DFT results

When EuCu6P2 (P4/mmm) is calculated with r²SCAN, the wavelength (dip in reflectance) is 420 nm and the reflectance (dip in reflectance) is 37 %.